First-principles data

Si(111), with one H on each top Si atom, then modified (added HF: 1.7 per nm²), recoil ejection of Si from the surface, kick along the outward normal to the Si atom and not to its ligands, which has 1 Si-Si, 2 Si-F and 1 Si-H bonds to the surface or its ligands and lies 0.65 Å below the highest atom, 1.15 nm² cell at 0 K by r²SCAN molecular dynamics (remark: not checked against measurements; may be off, as the trajectory didn't conserve energy well) → estimated final outward KE of escaped SiHF<sub>2</sub> following a recoil of 5.19 eV 0.21 eV